At the rev-vdW-DF2 level, an ordered monolayer of the aminosilane C8H21NSi (O-H* + R-SiMe2(NMe2) → O-SiMe2R* + HNMe2, R = butyl) on hydroxylated wurtzite ZnO(0001), with 5.6 bridging OH per nm² (2.77 molecules per nm², 1 per cell) (remark: the polar slab has an unscreened field) shows a total number of gauche linkages in the tails of 0 per cell, a number of adsorbate–surface bonds averaged over the molecules of 1 per molecule and a d(Si_mol–O_surf) of 1.65 angstrom.
According to rev-vdW-DF2, an ordered monolayer of the carboxylic acid C12H22O2 (R-COOH → RCOO* + H*, R = undec-10-enyl, H* on a surface anion) on bare monoclinic WO3(001) (3.69 molecules per nm², 2 per cell) (remark: protons moved, so the layer isn't quite the equation's product) has a total number of gauche linkages in the tails of 0 per cell, a number of adsorbate–surface bonds averaged over the molecules of 1 per molecule and an average O(molecule)–W(surface) bond distance of 2.26 angstrom.
According to rev-vdW-DF2, an ordered monolayer of the thiol C18H38S (R-SH → RS* + ½ H2, R = octadecyl) on bare CoSi2(111), ending in a Si-Co-Si trilayer (3.28 molecules/nm², 2 per cell) has a total number of gauche linkages in the tails of 0 per cell, a number of adsorbate–surface bonds averaged over the molecules of 2 per molecule, an average S(molecule)–Si(surface) bond distance of 2.24 angstrom and an average S(molecule)–Co(surface) bond distance of 2.30 angstrom.